First-principles data

an isolated slab with 6 metal-atom layers built from bulk P21/c HfO₂ in the (001) orientation ((2×1) surface supercell, unpassivated, 1 Ta_Hf + 1 N_O per 53 Å², dopants in the subsurface (second) cation layer) was studied in r²SCAN+rVV10 (remark: not checked against measurements), where its solution energy for uptake of monoclinic TaON and release of monoclinic HfO₂ equals 0.433 eV per Ta and its doping-induced shift of the dopant-side vacuum level relative to the far-side vacuum level equals -0.22 eV.
Within r²SCAN+rVV10, an isolated slab with 6 metal-atom layers built from bulk P21/c ZrO₂ in the (001) orientation (2×1 cell, bare, Ta–N codoped (1 Ta for Zr, 1 N for O) per 54 Å² cell, dopants in the outermost cation layer) (remark: not checked against measurements) is found to have a solution energy for uptake of monoclinic TaON and release of monoclinic ZrO₂ of -0.099 eV per Ta and a doping-induced shift of the dopant-side vacuum level relative to the far-side vacuum level of -0.26 eV.